[G0W0 from r2SCAN] V2O5 [Pmmn]: electron complexity factor (G0W0) = 1.5, smallest principal electron effective mass (G₀W₀) = 2.62 m_e, assured electron complexity factor (G0W0) = 1.4, assured G0W0 electron DOS effective mass = 4.11 m_e